First-principles data

Crystal & Case & Method & Remark & Result \\
\hline
silicon (100) surface, initially bare with p(2×2) buckled dimers, with 13.5 × 10¹⁴ Cl atoms/cm² adsorbed & surface unit cell of 1.18 nm² & r2SCAN+rVV10 & a rebuilt layer, which a real surface needn't reach; from a provisional projection & mean ICOHP of the intact back bonds to Si before the modification (surface Si bonded to 1 Cl of the added atoms) -5.30 eV; mean ICOHP of the intact back bonds to Si after the modification (surface Si bonded to 1 Cl of the added atoms) -5.45 eV \\
siloxane-bridged α-quartz SiO$_2$(0001) with 7.0 HF/nm² adsorbed on the bare surface & surface unit cell of 1.44 nm² & r2SCAN+rVV10 & a rebuilt layer, which a real surface needn't reach; from a provisional projection & mean ICOHP of the intact back bonds to Si before the modification (surface O bonded to 1 H of the added atoms) -9.11 eV; mean ICOHP of the intact back bonds to Si after the modification (surface O bonded to 1 H of the added atoms) -9.53 eV \\